Ca1 Cu2 Zn3 (No. 65) by MS2 (remark: doubtful: it includes the strain energy of another functional's geometry) -> energy of mixing from CaCu5 and CaZn5 in the P6/mmm structure -29.75 meV/atom